Simulation summary

HSE06-D3(BJ)//r2SCAN+rVV10 predicts that the etch step (*O)2SiF2 + F(g) → (*O)SiF3 + *O• (F• breaking the Si-O back bond, from the Si side) on amorphous SiO₂ with 4.1 F/nm² (at a site where one Si atom starts bonded to F at 1.56, F at 1.58, O at 1.60, O at 1.61 Å, 1.45 nm² cell) (remark: not checked against measurements; one patch of a glass that a learned potential made; one site of one small amorphous model; the surface is metastable, as it has a lower form) has an adsorption energy before reaction (negative if bound) of -0.16 eV, a reaction energy ΔEr from the isolated reactants to the product of -0.33 eV and a reaction energy relative to the separated reactants, at the most favorable site found of -0.76 eV.